Calculated properties

[a learned potential, harmonic, on a structure that the potential relaxed and DFT didn't] SrIrB (space group P213): frequency of the softest zone-centre optic mode with a machine-learning interatomic potential (negative when imaginary) = -100 cm^-1, ω_max(Γ) (MLIP, no LO-TO splitting) = 479 cm^-1, lowest cell-doubling zone-boundary phonon frequency (MLIP, imaginary modes shown as negative) = -115 cm^-1, MLIP minimum phonon frequency ω_min (negative if imaginary, otherwise 0) = -115 cm^-1, highest phonon wavenumber calculated with a machine-learning force field = 485 cm^-1
[a learned potential, harmonic, on a structure that the potential relaxed and DFT didn't] ZrOsP (space group P-62m): frequency of the softest zone-centre optic mode with a machine-learning interatomic potential (negative when imaginary) = 37 cm^-1, ω_max(Γ) (MLIP, no LO-TO splitting) = 379 cm^-1, lowest cell-doubling zone-boundary phonon frequency (MLIP, imaginary modes shown as negative) = -13 cm^-1, MLIP minimum phonon frequency ω_min (negative if imaginary, otherwise 0) = -15 cm^-1, highest phonon wavenumber calculated with a machine-learning force field = 392 cm^-1
[a learned potential, harmonic, on a structure that the potential relaxed and DFT didn't] Rh5Cd2In37 (space group P422): frequency of the softest zone-centre optic mode with a machine-learning interatomic potential (negative when imaginary) = -14 cm^-1, ω_max(Γ) (MLIP, no LO-TO splitting) = 192 cm^-1, lowest cell-doubling zone-boundary phonon frequency (MLIP, imaginary modes shown as negative) = -14 cm^-1, MLIP minimum phonon frequency ω_min (negative if imaginary, otherwise 0) = -14 cm^-1, highest phonon wavenumber calculated with a machine-learning force field = 194 cm^-1
[a learned potential, harmonic, on a structure that the potential relaxed and DFT didn't] Pd6SiSb2 (space group P-62m): frequency of the softest zone-centre optic mode with a machine-learning interatomic potential (negative when imaginary) = 82 cm^-1, ω_max(Γ) (MLIP, no LO-TO splitting) = 352 cm^-1, lowest cell-doubling zone-boundary phonon frequency (MLIP, imaginary modes shown as negative) = 44 cm^-1, MLIP minimum phonon frequency ω_min (negative if imaginary, otherwise 0) = 0 cm^-1, highest phonon wavenumber calculated with a machine-learning force field = 406 cm^-1, mean phonon frequency ⟨ω⟩ (MLIP) = 149 cm^-1
[a learned potential, harmonic, on a structure that the potential relaxed and DFT didn't] NaCa4B3O9 (space group Ama2): frequency of the softest zone-centre optic mode with a machine-learning interatomic potential (negative when imaginary) = -84 cm^-1, ω_max(Γ) (MLIP, no LO-TO splitting) = 1336 cm^-1, lowest cell-doubling zone-boundary phonon frequency (MLIP, imaginary modes shown as negative) = -96 cm^-1, MLIP minimum phonon frequency ω_min (negative if imaginary, otherwise 0) = -96 cm^-1, highest phonon wavenumber calculated with a machine-learning force field = 1402 cm^-1
[a learned potential, harmonic, on a structure that the potential relaxed and DFT didn't] Ca3In2N4 (space group Pnnm): frequency of the softest zone-centre optic mode with a machine-learning interatomic potential (negative when imaginary) = 61 cm^-1, ω_max(Γ) (MLIP, no LO-TO splitting) = 565 cm^-1, lowest cell-doubling zone-boundary phonon frequency (MLIP, imaginary modes shown as negative) = 21 cm^-1, MLIP minimum phonon frequency ω_min (negative if imaginary, otherwise 0) = 0 cm^-1, highest phonon wavenumber calculated with a machine-learning force field = 627 cm^-1, mean phonon frequency ⟨ω⟩ (MLIP) = 290 cm^-1
[a learned potential, harmonic, on a structure that the potential relaxed and DFT didn't] HgI2O6 (space group Pc): frequency of the softest zone-centre optic mode with a machine-learning interatomic potential (negative when imaginary) = -35 cm^-1, ω_max(Γ) (MLIP, no LO-TO splitting) = 831 cm^-1, lowest cell-doubling zone-boundary phonon frequency (MLIP, imaginary modes shown as negative) = -30 cm^-1, MLIP minimum phonon frequency ω_min (negative if imaginary, otherwise 0) = -35 cm^-1, highest phonon wavenumber calculated with a machine-learning force field = 849 cm^-1
[a learned potential, harmonic, on a structure that the potential relaxed and DFT didn't] Hg2Tl (space group P6222): frequency of the softest zone-centre optic mode with a machine-learning interatomic potential (negative when imaginary) = -2 cm^-1, ω_max(Γ) (MLIP, no LO-TO splitting) = 75 cm^-1, lowest cell-doubling zone-boundary phonon frequency (MLIP, imaginary modes shown as negative) = -2 cm^-1, highest phonon wavenumber calculated with a machine-learning force field = 87 cm^-1
[PET-MAD, harmonic, on a structure that the potential relaxed and DFT didn't] YCu2Au3 (space group P6/mmm): frequency of the softest zone-centre optic mode with a machine-learning interatomic potential (negative when imaginary) = -29 cm^-1, ω_max(Γ) (MLIP, no LO-TO splitting) = 246 cm^-1, lowest cell-doubling zone-boundary phonon frequency (MLIP, imaginary modes shown as negative) = -37 cm^-1, MLIP minimum phonon frequency ω_min (negative if imaginary, otherwise 0) = -37 cm^-1, highest phonon wavenumber calculated with a machine-learning force field = 260 cm^-1
[PET-MAD, harmonic (on a structure that the potential relaxed and DFT didn't)] BaHg4Se5 (space group P-4m2), element: Ba: frequency of the softest zone-centre optic mode with a machine-learning interatomic potential (negative when imaginary) = 12 cm^-1, ω_max(Γ) (MLIP, no LO-TO splitting) = 171 cm^-1, lowest cell-doubling zone-boundary phonon frequency (MLIP, imaginary modes shown as negative) = 7 cm^-1, MLIP minimum phonon frequency ω_min (negative if imaginary, otherwise 0) = 0 cm^-1, highest phonon wavenumber calculated with a machine-learning force field = 179 cm^-1, mean phonon frequency ⟨ω⟩ (MLIP) = 95 cm^-1
[PET-OMAD, harmonic (on a structure that the potential relaxed and DFT didn't)] IrZn (space group C2/m), element: Zn: frequency of the softest zone-centre optic mode with a machine-learning interatomic potential (negative when imaginary) = 94 cm^-1, ω_max(Γ) (MLIP, no LO-TO splitting) = 240 cm^-1, lowest cell-doubling zone-boundary phonon frequency (MLIP, imaginary modes shown as negative) = 59 cm^-1, MLIP minimum phonon frequency ω_min (negative if imaginary, otherwise 0) = 0 cm^-1, highest phonon wavenumber calculated with a machine-learning force field = 240 cm^-1, mean phonon frequency ⟨ω⟩ (MLIP) = 150 cm^-1
[PET-MAD, harmonic (on a structure that the potential relaxed and DFT didn't)] RhZn2 (space group Cmcm): frequency of the softest zone-centre optic mode with a machine-learning interatomic potential (negative when imaginary) = 79 cm^-1, ω_max(Γ) (MLIP, no LO-TO splitting) = 245 cm^-1, lowest cell-doubling zone-boundary phonon frequency (MLIP, imaginary modes shown as negative) = 47 cm^-1, MLIP minimum phonon frequency ω_min (negative if imaginary, otherwise 0) = 0 cm^-1, highest phonon wavenumber calculated with a machine-learning force field = 245 cm^-1, mean phonon frequency ⟨ω⟩ (MLIP) = 158 cm^-1
[a learned potential, harmonic, on a structure that the potential relaxed and DFT didn't] ScCuZn2 (space group Fm-3m): frequency of the softest zone-centre optic mode with a machine-learning interatomic potential (negative when imaginary) = 133 cm^-1, ω_max(Γ) (MLIP, no LO-TO splitting) = 277 cm^-1, lowest cell-doubling zone-boundary phonon frequency (MLIP, imaginary modes shown as negative) = -21 cm^-1, MLIP minimum phonon frequency ω_min (negative if imaginary, otherwise 0) = -21 cm^-1, highest phonon wavenumber calculated with a machine-learning force field = 282 cm^-1
[a learned potential, harmonic, on a structure that the potential relaxed and DFT didn't] PbGeBr2Cl2 (space group P1): frequency of the softest zone-centre optic mode with a machine-learning interatomic potential (negative when imaginary) = 43 cm^-1, ω_max(Γ) (MLIP, no LO-TO splitting) = 258 cm^-1, lowest cell-doubling zone-boundary phonon frequency (MLIP, imaginary modes shown as negative) = 20 cm^-1, MLIP minimum phonon frequency ω_min (negative if imaginary, otherwise 0) = 0 cm^-1, highest phonon wavenumber calculated with a machine-learning force field = 289 cm^-1, mean phonon frequency ⟨ω⟩ (MLIP) = 110 cm^-1
[a learned potential, harmonic, on a structure that the potential relaxed and DFT didn't] K3CuSi4 (space group Ama2): frequency of the softest zone-centre optic mode with a machine-learning interatomic potential (negative when imaginary) = 33 cm^-1, ω_max(Γ) (MLIP, no LO-TO splitting) = 480 cm^-1, lowest cell-doubling zone-boundary phonon frequency (MLIP, imaginary modes shown as negative) = 14 cm^-1, MLIP minimum phonon frequency ω_min (negative if imaginary, otherwise 0) = 0 cm^-1, highest phonon wavenumber calculated with a machine-learning force field = 480 cm^-1, mean phonon frequency ⟨ω⟩ (MLIP) = 177 cm^-1
[PET-MAD, harmonic (on a structure that the potential relaxed and DFT didn't)] BiBr (space group P63/mmc): frequency of the softest zone-centre optic mode with a machine-learning interatomic potential (negative when imaginary) = 2 cm^-1, ω_max(Γ) (MLIP, no LO-TO splitting) = 217 cm^-1, lowest cell-doubling zone-boundary phonon frequency (MLIP, imaginary modes shown as negative) = -15 cm^-1, MLIP minimum phonon frequency ω_min (negative if imaginary, otherwise 0) = -17 cm^-1, highest phonon wavenumber calculated with a machine-learning force field = 217 cm^-1